1. β-Si3N4 (P63/m), As on N's site, 6h N site, neutral, As relaxed off the site: r2SCAN meta-GGA displacement of As from the lattice site 0.91 Å
2. ZnO (zinc oxide), As on the O site (As_O), defect charge of -1: r2SCAN meta-GGA displacement of As from the lattice site 0.04 Å
3. zinc-blende boron phosphide, As on the P site (As_P), charge-neutral: r2SCAN meta-GGA displacement of As from the lattice site 0.00 Å
4. monoclinic HfO2 (P21/c), As on Hf's site, charge -1: r2SCAN meta-GGA displacement of As from the lattice site 0.37 Å
5. 4H-SiC (P63mc), As on C's site, 4H polytype, hexagonal (h) C site, charge +1: r2SCAN meta-GGA displacement of As from the lattice site 0.01 Å